First-principles data

| formula | symmetry | case | theory | remark | result |
|---|---|---|---|---|---|
| pseudomorphic Au overlayer on W(100) | - | - | r2SCAN+rVV10 | this method missed its lab check on wetting; the slab's magnetism may be an artefact | energy change per atom on transferring metal from its unstrained bulk to monolayer 1 (negative when it wets) -0.92 eV; formation energy per atom of monolayer 2 relative to the unstrained bulk metal -0.08 eV; formation energy per atom of monolayer 3 relative to the unstrained bulk metal 0.01 eV; difference in surface energy between the 1 ML-covered and clean substrate, film atoms referenced to the bulk metal -1.48 J m-2; first-layer binding energy per atom with respect to isolated gas-phase atoms (positive if bound) 4.74 eV; energy per film atom to move the first monolayer from on top of the substrate to just below its top layer 2.92 eV |
| free-standing (-101) slab of monoclinic (P21/c) HfO2 with 8 cation layers | - | with 5 H2O taken up on each face per 35 Å² cell | r2SCAN+rVV10 | not checked against measurements; some molecules are loosely bound and turn easily; sensitive to the arrangement of H | mean Bader charge of H2O bound to no cations (at the face with the higher vacuum level) 0.00 e; avg. bond length of H2O bound to 1 cation (higher-E_vac face) 2.28 Å; average Bader charge q(H2O) at sites with 1 nearest-neighbour cation on the face of higher vacuum level 0.02 e |
| *CH3C(CH3)NH → *CH3C(CH3)N + *H over Mo(110) | - | - | r2SCAN+rVV10//rev-vdW-DF2 | the same calculation in rev-vdW-DF2 missed its lab check | forward activation barrier from the adsorbed reactant 0.63 eV; apparent activation energy relative to the gas-phase reactant -1.66 eV |
| amorphous Al2O3 surface with OH at an areal density of 7.2 nm⁻² | - | F atom (in a molecule with no bond to the surface; bonded to S; F-S 1.55 Å; one of 2 alike) of intact adsorbed SF4, coverage 0.90 per nm² | r2SCAN ΔSCF on r2SCAN+rVV10 geometries | not checked against measurements; one small patch, and a learned potential made the glass; the surface is metastable, as it has a lower form; partly dissociated, with a bond stretched by over 18%; at best metastable, as a reacted form is lower; less sure, as electrons probably drifted into a level that the hole pulls down | F 1s core-level binding energy shift ΔEB referenced to F in the 1.56 Å F–S bond of the free SF4 molecule -0.45 eV; final-state (screening) part of the F 1s shift (relative to F bonded to S in gaseous SF4, 1.56 Å from its heavy neighbour) -1.38 eV |
| gas-phase reaction Se(NEtMe)2 → Se(NEtMe) + NEtMe | - | - | a collision-limit estimate on ωB97M(2)//PBE0-D3(BJ) | not checked against measurements | log10 of the upper-bound first-order rate constant (s⁻¹) in the high-pressure limit at 200 °C 0.4; log10 of the upper-bound first-order rate constant (s⁻¹) in the high-pressure limit at 300 °C 3.9; log10 of the upper-bound first-order rate constant (s⁻¹) in the high-pressure limit at 400 °C 6.3 |
| amorphous mixed oxide of indium, gallium and zinc in the atomic proportions 2:2:1 | - | O atom (bonded to 1 In, 2 Ga and 1 Zn; 2.80 Å from the defect) at interstitial H (charge +1; as a hydroxyl; nearest metals Ga at 2.3 Å, Ga at 2.5 Å, Ga at 2.6 Å, In at 2.7 Å and In at 3.5 Å) | r²SCAN | not checked against measurements; a learned potential made the glass; includes a lasting rearrangement of the glass; without the cell's charged background, about 0.2 eV higher per unit of positive charge; with the core hole its sign may differ | initial-state O 1s core-level shift (CLS) from the mean O binding energy in the defect-free film 0.25 eV; initial-state ΔBE(O 1s) vs. the same atom without the defect 0.09 eV |
| Nb2F5 | Im-3m | - | optB88-vdW//rev-vdW-DF2 | not checked against measurements; has imaginary modes; open d shells are described poorly without a U | formation energy from the elements -2.9 eV per atom |
| La-doped wurtzite Ga0.75Sc0.25N with La on 4.17% of cation sites | - | stress-free, one quasi-random Ga34Sc12La2N48 cell | HSE | not checked against measurements | ε⊥^S (static, E ⊥ c) 10.75; ε∥(0) for E ∥ c at fixed strain 13.29 |
| initially clean Cu(110) after adsorption of 5.6 O atoms per nm² | - | removal of one surface atom as CuO(g), 0.72 nm² cell | RPBE//r2SCAN+rVV10 | not checked against measurements; a rebuilt layer, which a real surface needn't reach; an upper bound | lowest removal energy found among the sites, with any ligands supplied by the surface 4.56 eV |
| Ir + OAc dissociation channel of the isolated Ir(OAc) molecule | - | - | r2SCAN-D4//ωB97X-D3(BJ) | not checked against measurements; a ground state's spin is unsure | dissociation energy at 0 K 2.98 eV |
| Ir(EtCp)(cod) adsorbed on Ir(111) precovered with 1.2 (EtCp) per nm² | - | 1.61 nm² cell, cod: 1,5-cyclooctadiene | rev-vdW-DF2 | - | maximum C–C bond distance in the adsorbate 1.54 Å; longest iridium-carbon bond length in the adsorbate 2.30 Å |
| organosilicate glass (SiCOH) with 25% of the bridging O atoms replaced by CH2 (Si32C16O48H32 supercell) | - | reaction Si-C + H2 → Si-H + H-C of one molecule with one Si-C bond, at one 1.88 Å bond picked as typical, with the attacked Si bonded to 2 O and 2 C, and the leaving C to 2 H and 2 Si at angles of 107°, 108° and 118° to the bond, at the transition state | r2SCAN+rVV10 | the glass is a bond-switching model; other bonds change too | partial-Hessian imaginary frequency (remaining host atoms fixed) 1217 cm⁻¹; Si–C distance (attacked atom to leaving atom) 2.32 Å; d(Si–H) between the attacked atom and the attacking atom from the molecule 1.68 Å; interatomic distance between the reacting molecule's attacking H and the migrating H 1.11 Å; interatomic distance between the departing C and the migrating H 1.35 Å |
| clean (0001) surface of ruthenium | - | tetrakis(dimethylamido)hafnium adsorbed on a full inhibitor layer of benzotriazole (bound by benzotriazole → C6H5N3*; 1.9 per nm²), less one molecule per cell,, 1.57 nm² cell, gas at 10 Pa | transition-state theory on r2SCAN+rVV10 | not checked against measurements; with estimated vibrations | log10 of the equilibrium fractional coverage by the intact molecule at 250 °C, ignoring reactions 0.0 |
| reaction RuO4* → RuO3* + O* on Ru/Si-terminated CsCl-type RuSi(110) | - | - | r2SCAN+rVV10//rev-vdW-DF2 | the same calculation in rev-vdW-DF2 missed its lab check; the surface itself rearranges; a reactant or product has no intact minimum | forward activation barrier from the adsorbed reactant 0.90 eV; apparent activation energy relative to the gas-phase reactant -4.54 eV |
| NiSi(010) (Pnma, b < a and b < c) with 14.2 Cl atoms per nm² adsorbed on the clean surface | - | reaction Cl(g) → Cl(surface), 1.13 nm² cell | rev-vdW-DF2//r2SCAN+rVV10 | not checked against measurements; a rebuilt layer, which a real surface needn't reach; the starting surface has a lower form | cumulative average reaction energy up to this coverage, starting from zero -3.08 eV |
| substrate-free 1L black phosphorus (phosphorene) with one adsorbed F atom | - | - | rev-vdW-DF2 | not checked against measurements | binding energy of the free neutral atom to the sheet (positive if bound) 3.27 eV |
| molybdenum monophosphide | P-6m2 | freestanding 0.58-nm-diameter nanowire oriented along the [2-1-10] direction, 6 atoms per repeat, as Mo3P3 | PBEsol on rescaled r2SCAN geometries | functionals differ widely on its moments; its moments gain little, and may vanish with more k-points | highest atom-resolved magnetic moment 0.00 μB |
| low quartz (silicon(IV) oxide) | - | interstitial N, in its lowest form at each charge | r²SCAN | the supercell may bias an open shell's anisotropy; not checked against measurements | rate of change of formation energy with (001) in-plane biaxial tensile strain at charge 0 -54 meV/%; minimum ∂E_form/∂ε over orientations, uniaxial tension along [100] with lateral relaxation, charge state 0 -40 meV/%; strain sensitivity of the defect formation energy under [100] uniaxial tensile stress, signed maximum over orientations (q = 0) -4 meV/% |
| gas-phase dissociative electron attachment e⁻ + Ti(vinyl)(OMe)3 → Ti(OMe)3⁻ + C2H3 | - | - | PBE0-D3(BJ)//ωB97X-D3(BJ) | not checked against measurements | 0 K thermochemical limit for the reaction 2.77 eV |
| gas-phase dissociation GaMe2(OEt) → GaMe2 + OEt | - | - | PBE0-D3(BJ)//ωB97X-D3(BJ) | not checked against measurements; a structure keeps a stray imaginary mode | dissociation energy at 0 K 3.84 eV |
| SOCl2 adsorption on OH- and H-covered Si(100)-2×1, one OH and one H per dimer, all OH on the same side of the row | - | coverage 0.85 per nm², reacted: split into SCl2 (unbound) and O (on Si), 1 S-O bond opened | RPBE-D3//r2SCAN+rVV10 | not checked against measurements; other products may be lower | reactive adsorption energy E_ads vs. gas-phase adsorbate (more negative = stronger binding) -2.30 eV |
| gas-phase dissociative ionization e⁻ + Me-amd → CH3NC(CH3)N⁺ (rearranged) + CH3 + 2 e⁻ | - | parent molecule: the neutral radical of the N,N'-dimethylacetamidinato ligand | CCSD(T)//ωB97X-D3(BJ) | not checked against measurements | 0 K thermochemical limit for the reaction 9.88 eV |
| amorphous mixed oxide of indium, gallium and zinc in the atomic proportions 3:1:2 | - | O atom (bonded to 4 In; 3.91 Å from the defect) at interstitial H (charge -1; as a hydroxyl; nearest metals In at 2.3 Å, In at 2.4 Å, In at 2.4 Å, In at 2.8 Å and In at 2.9 Å) | LAK on r2SCAN geometries | such values missed their lab check; a learned potential made the glass; it may ionize in a larger cell; metals trap two of the electrons, and in HSE06 such forms are almost never as stable as charge +1 | ¹⁷O QCC (C_Q) 2.16 MHz |
| O vacancy holding two H in amorphous In-Ga-Zn oxide (In:Ga:Zn = 5:1:3) | - | Fermi level at the conduction band minimum, against ½O2 and ½H2 | HSE | a learned potential made the glass; not checked against measurements | standard deviation of the formation energy over sites, charge state +2 0.33 eV; standard deviation of the formation energy over sites, charge state 0 0.59 eV |